Computed values

According to PBEsol on r²SCAN geometries, Li replacing Si in Mo3Si (trimolybdenum silicide) in Pm-3n (rich limits set by the pure elements or spontaneous vacancies, ignoring other compounds) (remark: not checked against measurements) has a solution energy (Mo-rich, Li from bulk Li) of 0.74 eV and a solution energy (Si-rich, Li from bulk Li) of 2.22 eV. At the RPBE//rev-vdW-DF2 level, the reaction Ru(chd)(CO)3* → Ru(chd)(CO)2* + CO* on Ru/Si-terminated CsCl-type RuSi(110) (chd: 1,3-cyclohexadiene) shows an energy of the transition state relative to the gas-phase reactant of 0.50 eV.